DFT results

Compound  Symmetry  System  Method  ΔE_f [eV]
Sn₃Pt₂NiHf₃  #44  neutral Va_Ni, Ni-rich  DFT-r2SCAN  2.62
In₈Cd₃HgSe₁₆  #81  neutral Va_In, In-rich  r²SCAN+rVV10  3.72
H₃O₅LiS  #33  neutral Va_O, O-rich  DFT-r2SCAN  2.94
Li₆GeTe  #141  neutral Va_Te, Te-rich  r²SCAN+rVV10  3.86
NbKTeO₆  #46  neutral Va_O, O-rich  DFT-HSE06  2.10
GeSi₂O₆  #145  neutral Va_O, O-rich  DFT-r2SCAN  3.22
Ag₆BiO₁₁C  #44  neutral Va_O, O-rich  r²SCAN+rVV10  0.37
Ru₂Bi₂O₇ pyrochlore  -  neutral Va_O, O-rich  DFT-r2SCAN  1.59